Computed values

tetragonal Cu3AgSr2P4 (space group P-4m2), neutral copper-on-phosphorus antisite (site 1 of 3), supercell of 30 atoms
functional: r2SCAN+SOC
DOS near E_F (about ±0.4 eV): 0.307 states/eV per atom

trigonal niobium monosulfide (space group P3m1), niobium-site zirconium, 1 of 18 replaced
functional: r2SCAN meta-GGA
DOS near E_F (about ±0.4 eV): 0.575 states/eV per atom

Y4RuIr2 (space group R-3m), neutral Y vacancy (7-fold site), 28-atom cell
functional: GGA-PBEsol
DOS near E_F (about ±0.4 eV): 0.625 states/eV per atom

rhombohedral SnSTe (space group R3m), tin-site lead (3-fold site), 1 of 8 replaced
functional: r2SCAN meta-GGA
DOS near E_F (about ±0.4 eV): 0.280 states/eV per atom

tetragonal Nb3B2 (space group P4/mbm), boron-site selenium, 1 of 12 replaced
functional: r2SCAN+D3(BJ)
DOS near E_F (about ±0.4 eV): 0.289 states/eV per atom

rhombohedral ZnNi2RhSc4 (space group R-3m), zinc-site indium, 1 of 4 replaced
functional: GGA-PBEsol
DOS near E_F (about ±0.4 eV): 0.684 states/eV per atom

trigonal ordered Zr0.5Ti0.5NbN2 (space group P3m1)
functional: GGA-PBEsol
DOS near E_F (about ±0.4 eV): 0.335 states/eV per atom

rhombohedral GST124 (space group R-3m), (0001) biaxial strain ε_∥ = +1.5%, ordered-cell indexing
functional: GGA-PBEsol
DOS near E_F (about ±0.4 eV): 0.449 states/eV per atom

trigonal Sc3Si5 (space group P31m), neutral silicon vacancy defect (6-fold site), supercell of 24 atoms
functional: HISS
DOS near E_F (about ±0.4 eV): 0.246 states/eV per atom

B2 AlPd, aluminum-site vanadium, 1 of 16 replaced
functional: r2SCAN+D3(BJ)-ATM
DOS near E_F (about ±0.4 eV): 0.371 states/eV per atom
near-E_F spin polarization: 14.43 %
M_tot per cell: 3.367 μ_B
maximum spin magnetic moment on a single atom: 2.533 μ_B

tetragonal Ir5Ru4V4 (space group I4/m)
functional: HSE12s
DOS near E_F (about ±0.4 eV): 0.586 states/eV per atom

PdNb2Se6 (space group C2/m)
functional: r2SCAN+rVV10
DOS near E_F (about ±0.4 eV): 0.189 states/eV per atom

monoclinic ordered Sn0.4Si0.6 (space group Cm)
functional: SOGGA
DOS near E_F (about ±0.4 eV): 0.106 states/eV per atom

tetragonal CrHf2Si2 (space group P4/mbm), chromium-site tungsten, 1 of 6 replaced
functional: DFT-LDA
DOS near E_F (about ±0.4 eV): 0.537 states/eV per atom

Cr3Si-type NiV3, nickel-site antimony, 1 of 8 replaced
functional: HSE12s
DOS near E_F (about ±0.4 eV): 0.698 states/eV per atom

B11 TiAg (space group P4/nmm)
functional: GGA-PBEsol
DOS near E_F (about ±0.4 eV): 0.571 states/eV per atom

triclinic Sn3Ga3Nb10 (space group P1)
functional: optB88-vdW
DOS near E_F (about ±0.4 eV): 0.648 states/eV per atom

layered MoLiO2 (space group R-3m), neutral lithium-on-molybdenum antisite, supercell of 28 atoms
functional: r2SCAN+SOC
DOS near E_F (about ±0.4 eV): 0.198 states/eV per atom

tetragonal GaRhLa (space group P4/nmm)
functional: r2SCAN+D3(BJ)-ATM
DOS near E_F (about ±0.4 eV): 0.670 states/eV per atom

GeSiC (space group P1), As substituting for Ge (site 3 of 4), 1 in 8
functional: GFN1-xTB (tight binding)
DOS near E_F (about ±0.4 eV): 0.212 states/eV per atom

Cu2NiO3 (space group Pmmn)
functional: r2SCAN meta-GGA
remark: not the ground state
DOS near E_F (about ±0.4 eV): 0.365 states/eV per atom
near-E_F spin polarization: 9.47 %
maximum spin magnetic moment on a single atom: 1.629 μ_B

MgRuAs (space group Pnma), neutral O interstitial, 24-atom cell
functional: GGA-PBEsol
DOS near E_F (about ±0.4 eV): 0.426 states/eV per atom

trigonal molybdenum phosphide (space group P3m1)
functional: rev-vdW-DF2
DOS near E_F (about ±0.4 eV): 0.410 states/eV per atom

orthorhombic Al8CoRu7 (space group Cmmm)
functional: HISS
DOS near E_F (about ±0.4 eV): 0.476 states/eV per atom

RhPtGe (space group F-43m), Pd substituting for Rh, 1 in 8
functional: r2SCAN+rVV10
DOS near E_F (about ±0.4 eV): 0.303 states/eV per atom

cubic elemental silver (space group Fm-3m)
functional: optB88-vdW
DOS near E_F (about ±0.4 eV): 0.265 states/eV per atom

orthorhombic plutonium monosilicide (space group Pnma), silicon-site germanium, 25% Ge-doped
functional: r2SCAN meta-GGA
DOS near E_F (about ±0.4 eV): 1.175 states/eV per atom
near-E_F spin polarization: 74.14 %
M_tot per cell: 23.7 μ_B
maximum spin magnetic moment on a single atom: 5.108 μ_B

orthorhombic Ni5PdPtFe (space group Amm2), platinum-site gold, 1 of 4 replaced
functional: GGA-PBEsol
DOS near E_F (about ±0.4 eV): 1.179 states/eV per atom
M_tot per cell: 26.24 μ_B
maximum spin magnetic moment on a single atom: 2.969 μ_B

orthorhombic SnW2Ta (space group Ama2)
functional: GGA-PBEsol
DOS near E_F (about ±0.4 eV): 0.437 states/eV per atom
ΔE_mix vs. Pm-3n W3Sn and Pm-3n Ta3Sn: -70.35 meV per atom

rhombohedral Pt3MnSb8 (space group R-3), neutral hydrogen interstitial, supercell of 24 atoms
functional: GGA-PBEsol
remark: not the ground state
DOS near E_F (about ±0.4 eV): 0.363 states/eV per atom
near-E_F spin polarization: -37.39 %
M_tot per cell: 4.364 μ_B

orthorhombic Ni3IrSi2 (space group Pmc2_1), neutral silicon vacancy defect (next to 1 Ir and 8 Ni), supercell of 24 atoms
functional: r2SCAN meta-GGA
DOS near E_F (about ±0.4 eV): 0.630 states/eV per atom

Y2Pd4Ga3Ge (space group P-4m2), neutral Pd-on-Ga antisite (5-fold site), 30-atom cell
functional: r2SCAN meta-GGA
DOS near E_F (about ±0.4 eV): 0.483 states/eV per atom